{"compound": "α-cristobalite SiO2(101) surface with 4.9 single silanol groups per nm²", "system": "band of the O-H stretch of OH bonded to Hf (the highest in wavenumber of 3 such; one mode per cell) at the reacting site after the step O-Hf(NEtMe)(OH)2* + H2O → O-Hf(OH)3* + HNEtMe (earlier: Hf(NEtMe)4 binds at O-H and loses NEtMe as HNEtMe, then H2O replaces the grafted group's NEtMe with OH, releasing HNEtMe (twice)), 1.6 nm² cell", "method": "rev-vdW-DF2", "remark": "such values missed their lab check in r2SCAN+rVV10; the product may have lower forms", "harmonic wavenumber [cm-1]": 3803}
{"compound": "bare Si(100), with buckled dimers (p(2×2))", "system": "band of the symmetric Hf-Cl stretch of Cl bonded to Hf (one mode per cell) at the reacting site after the step HfCl3* → HfCl2* + Cl* (earlier: HfCl4 dissociates at its bond to Cl), 1.2 nm² cell", "method": "rev-vdW-DF2", "remark": "the product may have lower forms", "harmonic wavenumber [cm-1]": 375}
{"compound": "β-Si3N4(0001) surface terminated with 6.0 NH2 and 6.0 NH per nm²", "system": "loss peak (mostly the bend of NH bonded to two Si) in the infrared difference spectrum (after less before, reacting groups only, field normal to the surface, 20 cm-1 line width) of the step Ru(dmbd)(CO)3 → Ru(dmbd)(CO)2* + CO (dmbd = 2,3-dimethylbutadiene), 1.5 nm² cell", "method": "r2SCAN+rVV10", "remark": "such values missed their lab check in r2SCAN+rVV10; the product may have lower forms", "harmonic wavenumber [cm-1]": 1226}
{"compound": "adsorbate-free Mo(110)", "system": "band of the antisymmetric stretch of H bonded to Mo and Si (mixed with the symmetric stretch of H bonded to Mo and Si; the lower in wavenumber of 2 such; one mode per cell) at the reacting site before the step SiH2Cl* → SiH2* + Cl* (earlier: SiH2Cl2 dissociates at its bond to Cl), 1.1 nm² cell", "method": "r2SCAN+rVV10", "remark": "such values missed their lab check in r2SCAN+rVV10", "harmonic wavenumber [cm-1]": 1020, "harmonic wavenumber with D in place of H [cm-1]": 731}
{"compound": "amorphous InGaZnO4 with no adsorbates", "system": "band of the antisymmetric deformation of CH3 bonded to Al (4 modes per cell) at the reacting site before the step AlMe2* → AlMe* + Me* (earlier: AlMe3 monomer dissociates at its bond to Me), 1.2 nm² cell", "method": "r2SCAN+rVV10", "remark": "such values missed their lab check in r2SCAN+rVV10; one small patch, and a learned potential made the glass", "harmonic wavenumber (intensity-weighted mean) [cm-1]": 1439, "harmonic wavenumber with D in place of H [cm-1]": 1040}
{"compound": "hydroxylated m-HfO2(001) with 7.6 bridging OH/nm²", "system": "band of the O-H stretch of OH bonded to two Hf (one mode per cell) at the reacting site before the step O-H* + (O)2HfCl2* → (O)3HfCl* + HCl (earlier: HfCl4 binds at O-H and loses Cl as HCl, then the grafted group loses Cl as HCl to another O-H; one surface proton had also moved), 1.1 nm² cell", "method": "PBEsol", "remark": "such values missed their lab check in r2SCAN+rVV10", "harmonic wavenumber [cm-1]": 3705}
{"compound": "hydroxylated α-Al2O3(0001) (15.3 bridging OH/nm²)", "system": "band of the O-H stretch of OH bonded to two Al (the higher in wavenumber of 2 such; 3 modes per cell) at the reacting site before the step Ru(dmbd)(CO)3 → Ru(dmbd)(CO)2* + CO (dmbd = 2,3-dimethylbutadiene), 1.4 nm² cell", "method": "r2SCAN+rVV10", "remark": "such values missed their lab check in r2SCAN+rVV10", "harmonic wavenumber (intensity-weighted mean) [cm-1]": 3865, "anharmonic wavenumber (Morse estimate) [cm-1]": 3678, "harmonic wavenumber with D in place of H [cm-1]": 2813}
{"compound": "adsorbate-free Ru(0001)", "system": "band of the bend of SiH bonded to three Ru (2 modes per cell) at the reacting site after the step SiH3* → SiH2* + H* (earlier: SiH4 dissociates at its bond to H), 1.0 nm² cell", "method": "rev-vdW-DF2", "remark": "such values missed their lab check in r2SCAN+rVV10; other bonds also changed, which the equation doesn't show; the product may have lower forms", "harmonic wavenumber (intensity-weighted mean) [cm-1]": 478}
{"compound": "tungstenite (tungsten(IV) sulfide)", "space_group": "P63/mmc, No. 194", "system": "nearest-neighbor H_i–Cl_S pair, 2H polytype, at the measured lattice, charge -1, Cs symmetry, local vibrational mode: the 5th highest of 5, mostly of atoms other than the defect's H, in a phonon gap", "method": "r²SCAN", "remark": "its lab check passed, but had no case like this", "harmonic wavenumber [cm-1]": 230, "harmonic wavenumber (³⁷Cl in place of ³⁵Cl at a Cl 2.06 Å from the defect's H) [cm-1]": 225}
{"compound": "m-zirconium(IV) oxide", "system": "nearest-neighbor Ga_Zr–C_O pair, charge +3, at a 3-fold site of O, C1 symmetry, local vibrational mode: the highest of 3, an asymmetric O-C-O stretch", "method": "PBEsol at r2SCAN's lattice", "remark": "its lab check passed, but had no case like this", "harmonic wavenumber [cm-1]": 1443}
{"compound": "alpha-gallium mononitride", "system": "nearest-neighbor V_Ga–S_N pair, charge -2, Cs symmetry, local vibrational mode: the 3rd highest of 4, in a phonon gap", "method": "HSE06 at r2SCAN's lattice", "remark": "its lab check passed, but had no case like this", "harmonic wavenumber [cm-1]": 392}
{"compound": "zinc-blende SiGe", "system": "nearest-neighbor V_Si–B_Ge pair, an ordered alloy, charge +1, C3v symmetry, local vibrational mode: the 3rd highest of 4, in a phonon gap", "method": "RPBE at r2SCAN's lattice", "remark": "its lab check passed, but had no case like this", "harmonic wavenumber (64-site cell, one k-point) [cm-1]": 280}
{"compound": "adsorbate-free Ir(111)", "system": "band of the antisymmetric Ru-C stretch of CH bonded to two C and Ru (mixed with the skeletal bend at CH bonded to two C and Ru; 2 modes per cell) at the reacting site after the step RuCp2 → Ru(C5H5)* + C5H5*, 1.0 nm² cell", "method": "rev-vdW-DF2", "remark": "such values missed their lab check in r2SCAN+rVV10; the product may have lower forms", "harmonic wavenumber (intensity-weighted mean) [cm-1]": 323}
{"compound": "rutile germanium(IV) oxide", "system": "nearest-neighbor Si_Ge–As_Ge pair, charge -1, C2v symmetry, local vibrational mode: the only one, in a phonon gap", "method": "HSE06 at r2SCAN's lattice", "remark": "its lab check passed, but had no case like this; may lie within the host's longitudinal optical band", "harmonic wavenumber [cm-1]": 479}
{"compound": "4H-carborundum", "system": "nearest-neighbor O_i–Be_Si pair, 4H polytype, charge 0, Cs symmetry, local vibrational mode: the highest of 2, shared by the defect's Be and O", "method": "HSE06 at r2SCAN's lattice", "harmonic wavenumber (96-site cell, one k-point) [cm-1]": 1112}